Calculated properties

Calculations on LiLa2AuO2TeS in Pm (2 + 2 superlattice) with MACE-MPA-0+D3(BJ) (machine-learned potential) yield a shear modulus (Hill average) of 30.28 GPa, a Young's modulus (Hill average) of 79.33 GPa, a Poisson's ratio (Hill average) of 0.310, a longitudinal speed of sound in a polycrystal of 3.872 km/s, a transverse speed of sound in a polycrystal of 2.032 km/s and an elastic Debye temperature of 253.3 K. With PET-OMat-S (machine-learned potential), we obtain for Y2Co3Ru3Ni4 in P6/mmm (1 + 1 superlattice) a shear modulus (Hill average) of 64.88 GPa, a Young's modulus (Hill average) of 170.5 GPa, an elastic constant C11 of 237.2 GPa, an elastic constant C12 of 127.9 GPa, an elastic constant C13 of 93.40 GPa and an elastic constant C33 of 268.2 GPa.